1. TaNbC (P3m1), B substituting for C, 1 in 9: DFT-PBEsol ΔE_sub 0.74 eV
2. Sr4PtAu3As4 (P63/mmc): DFT-PBE formation energy per atom -0.96 eV/atom
3. WS2 (P63/mmc), sheet, 3 layers: DFT-PBEsol calculated direct band gap 1.854 eV; vs lab value: bulk WS2 (P63/mmc): smallest direct gap = 1.98 eV (300 K, A exciton transition energy, exciton binding not added)
4. LiZnP (110) (F-43m), slab thickness = 14.2 Å: WC electron affinity χ 2.97 eV
5. ordered In0.25Ga0.25Al0.5P (010) (Cm), slab thickness = 7.9 Å: DFT-PBEsol electron affinity χ 4.11 eV
6. dhcp Au (0001), slab thickness = 4.8 Å: DFT-PBE (remark: doubtful) mean density of states in a window of roughly ±0.2 eV centred on EF 0.295 states/eV per atom
7. TiNbB2 (Amm2), (010) surface, 8.2 Å film: MACE-MPA-0 (machine-learned potential) surface energy σ 3.14 J m⁻²
8. ordered In0.25Al0.75As (010) (Cm), slab thickness = 10.2 Å: HSE06@PBE ionization potential 5.61 eV
9. AgInS2 (R-3m), (11-20) surface, 7.6 Å film: DFT (LDA) (remark: doubtful: it includes the strain energy of another functional's geometry) surface energy σ 0.63 J m⁻²
10. Pb2SnS2Se (Cm): SevenNet-0 (machine-learned potential) lowest ω_opt(Γ) (< 0 if imaginary) 22.72 cm^-1
11. ordered MnSe0.75Te0.25 (Amm2), nanosheet, layer number N = 1: DFT (LDA) calculated band gap Eg 0.00 eV
12. ordered In0.25Ga0.25Al0.5N (P-42m), Si on the N site (Si_N), site fraction 1/16: DFT-PBE (remark: doubtful) calculated E_gap (HOMO-LUMO) 0.136 eV
13. ordered Ga0.5Al0.5As0.5P0.5 (I212121): DFT (r2SCAN) average volume per atom 21.6 Å³ per atom
14. Cu2HfP2 (P-3m1), (0001) surface, 18.3 Å film: DFT-PBEsol surface energy σ 0.76 J m⁻²
15. MoS2, Fe on the Mo site (Fe_Mo) in a sheet, x_Fe = 25%: DFT-PBE electron affinity χ 5.16 eV
16. BaSr2Ti3O9 (P-3m1): rigid-ion Morse (force field) GH 92.46 GPa, Hill-averaged Young's modulus 234.0 GPa, elastic modulus C11 313.5 GPa, elastic modulus C12 104.8 GPa, elastic modulus C13 81.66 GPa, elastic modulus C33 335.0 GPa
17. ordered LiTa0.5Nb0.5O3 (11-20) (R-3), slab thickness = 5.2 Å: DFT-PBE (remark: doubtful: the cells may differ in a second way, such as a distortion that only some of them made, so their differences needn't come from the stated change) average nearest-neighbor distance 1.883 Å, separation of the closest pair of atoms 1.782 Å
18. Pb2SnSe3 (P-3m1): DFT-PBEsol formation energy per atom -0.51 eV/atom
19. HgSO4 (Pmn21), (100) surface, 16.4 Å film: DFT (LDA) calculated direct band gap 1.882 eV
20. RuRh (R-3m), (11-20) surface, 5.3 Å film: PW91 mean density of states in a window of roughly ±0.2 eV centred on EF 1.523 states/eV per atom
21. Mg3ZnGe4O12 (C2): DFT (LDA) (remark: doubtful: it includes the strain energy of another functional's geometry) enthalpy of mixing ΔH_mix from the C2/c end members MgGeO3 and ZnGeO3 -0.996 meV per atom
22. monoclinic KO3Cl (P21/m), (010) surface, 11.2 Å film: HSE06@PBE electron affinity χ 0.90 eV
23. Ni2Pt2GeSi3 (Pm): revTPSS mean density of states in a window of roughly ±0.4 eV centred on EF 0.307 states/eV per atom
24. Ti4Co7Ge6 (Im-3m), Pt substituting for Co (6-fold site), 1 in 14: DFT-PBEsol unit-cell edge length a 7.623 Å, ⟨d⟩ from the doped site to its 6 NNs 2.465 Å, ΔV_atom/V_atom 2.092 %